alpha-quartz SiO2 (P3221), Mg on Si's site next to Mg on Si's site, charge -1, spin 1/2, about C1 symmetry, nucleus: Mg with 4 O at 1.84 to 2.20 Å, part of the defect, 4.64 Å from the atom with the most spin by DD-PBE0 on HSE06 geometries → e²qQ/h for ²⁵Mg 13.2 MHz, net spin within the atom's Voronoi cell 0.000 electrons